## clean Ge(001)-(2×1), reaction PH2C(CH3)3(g) → PH2* + C(CH3)3* (dissociative adsorption; the two halves go to the two atoms of one dimer) at whichever two nearby dimer atoms give the lowest path (bare Ge and bare Ge), 2.56 nm² cell
HSE06-D3(BJ)//r2SCAN+rVV10 results
remark: not checked against measurements
adsorption energy before reaction (negative if bound): -1.71 eV
reaction energy (from the separated reactants to the product): -2.18 eV

## hydroxylated hexagonal La2O3(0001), with 10.0 OH per nm², Zr atom (in C7H12NOZr; bonded to O, N and 5 C, and to 3 O of the surface) of the adsorbed product of the step O-Zr(C5H5)(NMe2)2* + H2O → O-Zr(C5H5)(NMe2)(OH)* + HNMe2 (earlier: ZrCp(NMe2)3 binds at O-H and loses NMe2 as HNMe2), coverage 0.83 per nm²
r2SCAN ΔSCF on r2SCAN+rVV10 geometries results
remark: not checked against measurements; one of several forms of this termination; the surface is metastable, as it has a lower form; the product may have lower forms; a little less sure, as it converged slowly; less sure for a transition metal in a compound
core-level Zr 3d5/2 binding-energy shift (relative to Zr bonded to 3 N and 5 C in gaseous ZrCp(NMe2)3): -0.76 eV
final-state (screening) part of the Zr 3d5/2 shift (relative to Zr bonded to 3 N and 5 C in gaseous ZrCp(NMe2)3): -0.65 eV

## initially bare Si(100), with buckled dimers (p(2×2)), after adsorbing 1.7 I per nm², 1.18 nm² cell
r2SCAN+rVV10 results
mean Bader charge before the modification (surface Si bonded to 1 I of the added atoms): -0.02 e
mean Bader charge after the modification (surface Si bonded to 1 I of the added atoms): 0.44 e
mean length of the intact back bonds to Si before the modification (surface Si bonded to 1 I of the added atoms): 2.352 Å
mean length of the intact back bonds to Si after the modification (surface Si bonded to 1 I of the added atoms): 2.378 Å

## ordered In₀.₅Al₀.₅P in P4̄m2, Pb_Al defect, in the growth that favours it most, with chemical potentials relative to the elements of -0.04 eV for Pb and -1.44 eV for Al
r2SCAN with HSE06 band edges results
remark: not checked against measurements
formation energy with Fermi level at valence band top (charge +1): -0.20 eV
formation energy with Fermi level at valence band top (charge 0): 1.18 eV
formation energy with Fermi level at valence band top (charge -1): 2.99 eV
formation energy with Fermi level in mid gap: 0.93 eV

## the second transition state in the aqueous cleavage of the B-O bond of BF2-OSi(OH)3 (a cluster model of borosilicate glass) by OH⁻ with N(CH3)4⁺, 3 further explicit waters, etchant at 1 mol/L, its parts already together, associative path; at this point: 3 H transfers
ωB97M-V/SMD//B3LYP-D4 results
B-O Wiberg bond order (bond to the leaving group): 0.55
intrinsic atomic orbital charge on the central B: 0.95 e
intrinsic atomic orbital charge on the leaving O: -0.85 e

## the aqueous cleavage of the Si-O bond of Si-OH at a corner of the cube Si8O12, whose other corners bear H (a cluster model of SiO2) by H3PO4, 3 further explicit waters, etchant at 1 mol/L, associative path
B3LYP-D4/C-PCM results
remark: this method missed its lab check; a structure keeps a stray imaginary mode; the vibrations don't confirm a saddle
Gibbs energy rise at 25 °C (between the two points that set ωB97M-V's barrier): 70.0 kJ/mol

## isolated Mg atom on TiN(111) precovered with 1 ML of NH at the next-layer N positions
r2SCAN+rVV10 results
remark: an idealized termination
distance to the nearest N atom (at its lowest site): 2.08 Å
height above the clean surface's outermost atom (at its lowest site): 0.27 Å
Bader charge (at its lowest site): 1.12 e
magnitude of its Hirshfeld spin moment (at its lowest site): 0.57 μB

## gaseous Mo(CO)5(py)⁺, doublet, cation of: pentacarbonyl(pyridine)molybdenum
ωB97X-D3(BJ) results
highest Hirshfeld spin population on one carbonyl ligand: 0.11
Hirshfeld spin population on the pyridine ligand: 0.05